Q: What does MACE-MPA-0 (machine-learned potential) give for Ba3Sc2Cu2O5S2 (I4/mmm)?
A: The wavenumber of the lowest-lying optical phonon at the Brillouin zone centre (negative if imaginary) is 14.30 cm⁻¹.

Task: estimate the r²SCAN result for IrAg7 (Fm-3m) (remark: without LO-TO splitting).
Answer: highest-frequency Γ mode without LO–TO splitting 184 cm⁻¹

Q: What does optB88-vdW give for BaAu3Ga (I4mm) (remark: doubtful: it includes the strain energy of another functional's geometry)?
A: The formation energy per atom is -0.61 eV atom⁻¹.

Task: estimate the r2SCAN+D3(BJ) result for PtNO2F6 (Cmmm) (at 3 GPa) (remark: without LO-TO splitting).
Answer: highest-frequency Γ mode without LO–TO splitting 2453 cm⁻¹